Simulation summary

Within r²SCAN+rVV10 shifted to the HSE06 gap, C<sub>6</sub>H<sub>12</sub>Cl<sub>6</sub>N<sub>8</sub>O<sub>2</sub>P<sub>6</sub> (P-1) is found to have a RI at 589 nm (vibration direction 52° from a) of 1.72, a RI at 589 nm (12° from the c axis) of 1.74 and an index of refraction at 29° to the b-axis for a wavelength of 589 nm of 1.75.
Within r²SCAN shifted to the HSE06 gap, Ag2 In1 O4 Y1 (P-3m1) is found to have a refractive index for 589 nm light polarised normal to the c axis of 2.22 and a RI at 589 nm (along c) of 2.12.
Within r²SCAN+rVV10 shifted to the HSE06 gap, C<sub>16</sub>H<sub>18</sub>O<sub>2</sub> (C2/c) is found to have a RI at 589 nm (34° from the c axis) of 1.61, a refractive index along the b axis at 589 nm of 1.75 and a RI at 589 nm (vibration direction 27° from a) of 1.91.
K2CaCdAs2 (P-4m2) was studied in r²SCAN+rVV10 shifted to the HSE06 gap, where its refractive index for 589 nm light polarised normal to the c axis equals 3.15 and its RI at 589 nm (along c) equals 3.06.